DFT results

GdB6 on InAs(110) / r²SCAN / interface energy: 0.78 J/m²
Cd3Hf on amorphous ZrO2 / r²SCAN (remark: a learned potential made the glass; this method failed a lab check: effective work function on HfO₂) / effective work function: 3.790 eV
amorphous SiO2/largely crystalline HfO2 with an oxide layer of 75% B and 25% Pm / r2SCAN with HSE06's opening (remark: a learned potential made the glass; 4f levels left out) / theoretical slab gap: 5.045 eV
Lu (101̄1) (P6₃/mmc) grown on CuAlSe₂ (101) (I4̄2d) / r2SCAN+rVV10 (remark: this method failed a lab check: work of separation) / work of separation: 2.33 J/m²